Simulation summary

Crystal	Space group	Functional	Result
TbCd2	P6/mmm	r2SCAN	plasma energy 5.19 eV; Fermi-surface rms average of vF 6.40 ×10⁵ m/s; resistivity–mean free path product (ρλ) 12.3 ×10⁻¹⁶ Ω m²; ωp,min 4.57 eV; maximum plasma frequency 6.25 eV; electrical resistivity times electron mean free path (ρ·λ) for transport along the best axis 8.30 ×10⁻¹⁶ Ω m²
tetragonal YGa2	#141	r2SCAN	plasma energy 4.75 eV; Fermi-surface rms average of vF 6.53 ×10⁵ m/s; resistivity–mean free path product (ρλ) 14.8 ×10⁻¹⁶ Ω m²; ωp,min 4.64 eV; maximum plasma frequency 4.81 eV; electrical resistivity times electron mean free path (ρ·λ) for transport along the best axis 14.7 ×10⁻¹⁶ Ω m²
hexagonal Hf5Si3	#193	r2SCAN	plasma energy 2.93 eV; Fermi-surface rms average of vF 4.19 ×10⁵ m/s; resistivity–mean free path product (ρλ) 24.6 ×10⁻¹⁶ Ω m²; ωp,min 2.62 eV; maximum plasma frequency 3.47 eV; electrical resistivity times electron mean free path (ρ·λ) for transport along the best axis 18.1 ×10⁻¹⁶ Ω m²
tetragonal MgNiIr4Ga2	#123	r2SCAN	plasma energy 4.69 eV; Fermi-surface rms average of vF 5.99 ×10⁵ m/s; resistivity–mean free path product (ρλ) 16.3 ×10⁻¹⁶ Ω m²; ωp,min 4.28 eV; maximum plasma frequency 4.88 eV; electrical resistivity times electron mean free path (ρ·λ) for transport along the best axis 15.1 ×10⁻¹⁶ Ω m²
TaCo2Zn	Fm-3m	r2SCAN	plasma energy 3.76 eV; Fermi-surface rms average of vF 5.11 ×10⁵ m/s; resistivity–mean free path product (ρλ) 18.3 ×10⁻¹⁶ Ω m²
V2WMo5	I4/mmm	r2SCAN	plasma energy 6.70 eV; Fermi-surface rms average of vF 7.72 ×10⁵ m/s; resistivity–mean free path product (ρλ) 9.19 ×10⁻¹⁶ Ω m²; ωp,min 6.69 eV; maximum plasma frequency 6.72 eV; electrical resistivity times electron mean free path (ρ·λ) for transport along the best axis 9.16 ×10⁻¹⁶ Ω m²
orthorhombic LuMn2	#63	r2SCAN	plasma energy 2.53 eV; Fermi-surface rms average of vF 2.51 ×10⁵ m/s; resistivity–mean free path product (ρλ) 20.6 ×10⁻¹⁶ Ω m²; ωp,min 1.83 eV; maximum plasma frequency 3.52 eV; electrical resistivity times electron mean free path (ρ·λ) for transport along the best axis 11.4 ×10⁻¹⁶ Ω m²
orthorhombic Y3MgC4	#71	r2SCAN	plasma energy 2.98 eV; Fermi-surface rms average of vF 4.19 ×10⁵ m/s; resistivity–mean free path product (ρλ) 25.2 ×10⁻¹⁶ Ω m²; ωp,min 2.56 eV; maximum plasma frequency 3.22 eV; electrical resistivity times electron mean free path (ρ·λ) for transport along the best axis 22.0 ×10⁻¹⁶ Ω m²
orthorhombic ScNi6Cu6	#71	r2SCAN	plasma energy 4.07 eV; Fermi-surface rms average of vF 3.60 ×10⁵ m/s; resistivity–mean free path product (ρλ) 11.2 ×10⁻¹⁶ Ω m²; ωp,min 3.45 eV; maximum plasma frequency 4.48 eV; electrical resistivity times electron mean free path (ρ·λ) for transport along the best axis 9.15 ×10⁻¹⁶ Ω m²
tetragonal LaOs4B4	#86	r2SCAN	plasma energy 2.16 eV; Fermi-surface rms average of vF 1.80 ×10⁵ m/s; resistivity–mean free path product (ρλ) 20.7 ×10⁻¹⁶ Ω m²; ωp,min 2.00 eV; maximum plasma frequency 2.45 eV; electrical resistivity times electron mean free path (ρ·λ) for transport along the best axis 16.2 ×10⁻¹⁶ Ω m²
orthorhombic LaRh5Sn2	#71	r2SCAN	plasma energy 3.01 eV; Fermi-surface rms average of vF 3.16 ×10⁵ m/s; resistivity–mean free path product (ρλ) 18.5 ×10⁻¹⁶ Ω m²; ωp,min 2.73 eV; maximum plasma frequency 3.15 eV; electrical resistivity times electron mean free path (ρ·λ) for transport along the best axis 16.7 ×10⁻¹⁶ Ω m²
trigonal LaAl2Ge2	#164	r2SCAN	plasma energy 4.43 eV; Fermi-surface rms average of vF 6.99 ×10⁵ m/s; resistivity–mean free path product (ρλ) 18.4 ×10⁻¹⁶ Ω m²; ωp,min 1.92 eV; maximum plasma frequency 5.25 eV; electrical resistivity times electron mean free path (ρ·λ) for transport along the best axis 13.4 ×10⁻¹⁶ Ω m²
orthorhombic NiPdGe2	#31	r2SCAN	plasma energy 5.02 eV; Fermi-surface rms average of vF 7.20 ×10⁵ m/s; resistivity–mean free path product (ρλ) 14.5 ×10⁻¹⁶ Ω m²; ωp,min 4.63 eV; maximum plasma frequency 5.24 eV; electrical resistivity times electron mean free path (ρ·λ) for transport along the best axis 12.4 ×10⁻¹⁶ Ω m²
orthorhombic MoNi2Rh	#62	r2SCAN	plasma energy 3.21 eV; Fermi-surface rms average of vF 2.69 ×10⁵ m/s; resistivity–mean free path product (ρλ) 14.2 ×10⁻¹⁶ Ω m²; ωp,min 2.57 eV; maximum plasma frequency 3.57 eV; electrical resistivity times electron mean free path (ρ·λ) for transport along the best axis 11.1 ×10⁻¹⁶ Ω m²
tetragonal BaNi6As2	#123	r2SCAN	plasma energy 3.03 eV; Fermi-surface rms average of vF 2.65 ×10⁵ m/s; resistivity–mean free path product (ρλ) 17.1 ×10⁻¹⁶ Ω m²; ωp,min 2.25 eV; maximum plasma frequency 3.36 eV; electrical resistivity times electron mean free path (ρ·λ) for transport along the best axis 13.4 ×10⁻¹⁶ Ω m²
tetragonal MgFeGe	#129	r2SCAN	plasma energy 4.67 eV; Fermi-surface rms average of vF 5.75 ×10⁵ m/s; resistivity–mean free path product (ρλ) 14.7 ×10⁻¹⁶ Ω m²; ωp,min 3.83 eV; maximum plasma frequency 5.04 eV; electrical resistivity times electron mean free path (ρ·λ) for transport along the best axis 11.9 ×10⁻¹⁶ Ω m²
tetragonal Y2Cu3GaAl4	#115	r2SCAN	plasma energy 5.21 eV; Fermi-surface rms average of vF 7.11 ×10⁵ m/s; resistivity–mean free path product (ρλ) 13.9 ×10⁻¹⁶ Ω m²; ωp,min 4.26 eV; maximum plasma frequency 5.62 eV; electrical resistivity times electron mean free path (ρ·λ) for transport along the best axis 12.0 ×10⁻¹⁶ Ω m²
rhombohedral ScAuAl4Ge2	#166	r2SCAN	plasma energy 4.00 eV; Fermi-surface rms average of vF 7.39 ×10⁵ m/s; resistivity–mean free path product (ρλ) 23.5 ×10⁻¹⁶ Ω m²; ωp,min 2.18 eV; maximum plasma frequency 4.65 eV; electrical resistivity times electron mean free path (ρ·λ) for transport along the best axis 17.2 ×10⁻¹⁶ Ω m²
Ca4Ag3Al	Pmm2	r2SCAN	plasma energy 3.75 eV; Fermi-surface rms average of vF 4.72 ×10⁵ m/s; resistivity–mean free path product (ρλ) 18.1 ×10⁻¹⁶ Ω m²; ωp,min 3.07 eV; maximum plasma frequency 4.33 eV; electrical resistivity times electron mean free path (ρ·λ) for transport along the best axis 14.1 ×10⁻¹⁶ Ω m²
hexagonal YMgGa4	#187	r2SCAN	plasma energy 4.83 eV; Fermi-surface rms average of vF 8.25 ×10⁵ m/s; resistivity–mean free path product (ρλ) 18.4 ×10⁻¹⁶ Ω m²; ωp,min 2.54 eV; maximum plasma frequency 5.64 eV; electrical resistivity times electron mean free path (ρ·λ) for transport along the best axis 13.7 ×10⁻¹⁶ Ω m²
orthorhombic Mg8Pd2In3	#65	r2SCAN	plasma energy 5.12 eV; Fermi-surface rms average of vF 8.09 ×10⁵ m/s; resistivity–mean free path product (ρλ) 16.1 ×10⁻¹⁶ Ω m²; ωp,min 3.85 eV; maximum plasma frequency 5.71 eV; electrical resistivity times electron mean free path (ρ·λ) for transport along the best axis 13.4 ×10⁻¹⁶ Ω m²
tetragonal La5Pd2Al	#140	r2SCAN	plasma energy 1.68 eV; Fermi-surface rms average of vF 2.30 ×10⁵ m/s; resistivity–mean free path product (ρλ) 44.8 ×10⁻¹⁶ Ω m²; ωp,min 1.55 eV; maximum plasma frequency 1.74 eV; electrical resistivity times electron mean free path (ρ·λ) for transport along the best axis 43.3 ×10⁻¹⁶ Ω m²
La2Fe2I	P63/mmc	r2SCAN+rVV10	plasma energy 1.96 eV; Fermi-surface rms average of vF 3.36 ×10⁵ m/s; resistivity–mean free path product (ρλ) 44.4 ×10⁻¹⁶ Ω m²; ωp,min 0.34 eV; maximum plasma frequency 2.39 eV; electrical resistivity times electron mean free path (ρ·λ) for transport along the best axis 30.1 ×10⁻¹⁶ Ω m²
monoclinic Ag4In2Al	#8	r2SCAN	plasma energy 6.98 eV; Fermi-surface rms average of vF 11.0 ×10⁵ m/s; resistivity–mean free path product (ρλ) 11.8 ×10⁻¹⁶ Ω m²; ωp,min 6.52 eV; maximum plasma frequency 7.31 eV; electrical resistivity times electron mean free path (ρ·λ) for transport along the best axis 10.3 ×10⁻¹⁶ Ω m²
rhombohedral BaPtCuGa	#160	r2SCAN	plasma energy 4.99 eV; Fermi-surface rms average of vF 6.42 ×10⁵ m/s; resistivity–mean free path product (ρλ) 14.2 ×10⁻¹⁶ Ω m²; ωp,min 2.40 eV; maximum plasma frequency 5.87 eV; electrical resistivity times electron mean free path (ρ·λ) for transport along the best axis 10.8 ×10⁻¹⁶ Ω m²
Ni2IrSn	P4/mmm	r2SCAN	plasma energy 4.08 eV; Fermi-surface rms average of vF 3.93 ×10⁵ m/s; resistivity–mean free path product (ρλ) 13.1 ×10⁻¹⁶ Ω m²; ωp,min 3.19 eV; maximum plasma frequency 4.46 eV; electrical resistivity times electron mean free path (ρ·λ) for transport along the best axis 11.8 ×10⁻¹⁶ Ω m²
tetragonal Sr2Pd3AgAl4	#115	r2SCAN	plasma energy 4.80 eV; Fermi-surface rms average of vF 5.83 ×10⁵ m/s; resistivity–mean free path product (ρλ) 13.5 ×10⁻¹⁶ Ω m²; ωp,min 3.95 eV; maximum plasma frequency 5.17 eV; electrical resistivity times electron mean free path (ρ·λ) for transport along the best axis 11.2 ×10⁻¹⁶ Ω m²
tetragonal Mg4TaPt5	#123	r2SCAN	plasma energy 5.70 eV; Fermi-surface rms average of vF 7.62 ×10⁵ m/s; resistivity–mean free path product (ρλ) 12.7 ×10⁻¹⁶ Ω m²; ωp,min 5.54 eV; maximum plasma frequency 5.78 eV; electrical resistivity times electron mean free path (ρ·λ) for transport along the best axis 11.9 ×10⁻¹⁶ Ω m²
rhombohedral LaRuPd2Ga4	#166	r2SCAN	plasma energy 4.25 eV; Fermi-surface rms average of vF 5.43 ×10⁵ m/s; resistivity–mean free path product (ρλ) 15.9 ×10⁻¹⁶ Ω m²; ωp,min 2.33 eV; maximum plasma frequency 4.93 eV; electrical resistivity times electron mean free path (ρ·λ) for transport along the best axis 11.9 ×10⁻¹⁶ Ω m²
Ca6Mg2O	Fm-3m	r2SCAN	plasma energy 3.02 eV; Fermi-surface rms average of vF 3.26 ×10⁵ m/s; resistivity–mean free path product (ρλ) 20.1 ×10⁻¹⁶ Ω m²
orthorhombic Mg5Pt2Ag	#55	r2SCAN	plasma energy 5.51 eV; Fermi-surface rms average of vF 8.08 ×10⁵ m/s; resistivity–mean free path product (ρλ) 14.0 ×10⁻¹⁶ Ω m²; ωp,min 5.26 eV; maximum plasma frequency 5.88 eV; electrical resistivity times electron mean free path (ρ·λ) for transport along the best axis 12.7 ×10⁻¹⁶ Ω m²
tetragonal Zr4NbFe5	#123	r2SCAN	plasma energy 3.16 eV; Fermi-surface rms average of vF 3.44 ×10⁵ m/s; resistivity–mean free path product (ρλ) 18.2 ×10⁻¹⁶ Ω m²; ωp,min 2.65 eV; maximum plasma frequency 3.39 eV; electrical resistivity times electron mean free path (ρ·λ) for transport along the best axis 16.0 ×10⁻¹⁶ Ω m²